Formula  Case  Theory  Remark  Forward barrier from the local minimum just before the transition state [eV]  Reverse barrier from the local minimum just after the transition state [eV]
the reaction Al(Me-amd)Cl2* → AlCl2* + Me-amd* on Ni2Al3(10-11)  Me-amd: N,N'-dimethylacetamidinate  non-spin-polarized r2SCAN+rVV10//rev-vdW-DF2  the same calculation in rev-vdW-DF2 missed its lab check; these minima needn't be the lowest  0.069  0.013
reaction AlH(CH3)2I* → AlH(CH3)I* + CH3* on θ-CuAl2(101)  -  non-spin-polarized r2SCAN+rVV10//rev-vdW-DF2  the same calculation in rev-vdW-DF2 missed its lab check; these minima needn't be the lowest  0.325  0.663
the reaction CH2NH* → CH2N* + H* on C54-TiSi2(131)  -  non-spin-polarized r2SCAN+rVV10//rev-vdW-DF2  the same calculation in rev-vdW-DF2 missed its lab check; these minima needn't be the lowest  1.243  0.532